Computed values

Q: What does r2SCAN+rVV10 give for potassium nickel vanadium sulfide (K2NiVS4) (Fddd, #70) (300 K)?
A: The a-axis lattice thermal conductivity of a single 100 nm grain is 1.7 W/(m·K), the κL along b in a single 100 nm grain is 0.58 W/(m·K) and the lattice contribution to the thermal conductivity along c within one grain of size 100 nm is 0.43 W/(m·K).

Task: estimate the r2SCAN+U+rVV10 result for rubidium chromium chloride (Rb3CrCl6) (R-3c, #167) (300 K).
Answer: a-axis lattice thermal conductivity of a single 100 nm grain 0.70 W/(m·K), κL along b in a single 100 nm grain 0.70 W/(m·K) and lattice contribution to the thermal conductivity along c within one grain of size 100 nm 0.41 W/(m·K)

Q: What does r2SCAN meta-GGA give for Ce3CuGeS7 (P63, #173) (600 K)?
A: The a-axis lattice thermal conductivity of a single 100 nm grain is 0.86 W/(m·K), the κL along b in a single 100 nm grain is 0.86 W/(m·K) and the lattice contribution to the thermal conductivity along c within one grain of size 100 nm is 1.1 W/(m·K).

Q: What does r2SCAN meta-GGA give for monoclinic double perovskite Sr2SmNbO6 (300 K)?
A: The a-axis lattice thermal conductivity of a single 100 nm grain is 1.9 W/(m·K), the κL along b in a single 100 nm grain is 1.9 W/(m·K) and the lattice contribution to the thermal conductivity along c within one grain of size 100 nm is 1.8 W/(m·K).